formula & symmetry & system & method & remark & result \\
\hline
NiAgAl$_{2}$ & P4/mmm, No. 123 & point defect Fe$_{Ni}$, substituted fraction x = 1/8 & LDA & doubtful & net spin magnetization integrated over the cell 0.667 Bohr magnetons \\
Hf$_{2}$WPt & Cmmm, No. 65 & - & HSEsol & - & calculated E$_{g}$ 0.0 eV \\
SiO2 & Cmc21 & neutral Ar interstitial, 24-atom cell & HSE06 & - & maximum host-atom displacement Δr$_{max}$ 0.175 Å \\
In7P6Sb & P1 & neutral Sb interstitial, 28-atom cell, from the pure elements & r2SCAN+rVV10 & doubtful: it includes the strain energy of another functional's geometry & ΔE$_{f}$ 3.3 eV \\
GeS$_{2}$ & I-42d, No. 122 & point defect Fe$_{Ge}$, substituted fraction x = 1/16 & r2SCAN & - & calculated occupied-unoccupied gap 0.508 eV \\
BaCa$_{2}$LaNi & P4/mmm, No. 123 & point defect Ca$_{La}^{0}$, 30-site supercell & LDA & - & electronic DOS in a window of about ±0.4 eV centered on the Fermi energy 1.014 states/eV per atom \\
La2IrAu3Ga4 & P-4m2 & neutral Au vacancy (5-fold site), 30-atom cell & r2SCAN & - & electronic DOS in a window of about ±0.4 eV centered on the Fermi energy 0.566 states/eV per atom \\
Ba$_{3}$LaAg$_{4}$ & P4/mmm, No. 123 & - & MACE-MPA-0 (machine-learned potential) & without LO-TO splitting & highest optical phonon frequency at Γ 88 1/cm \\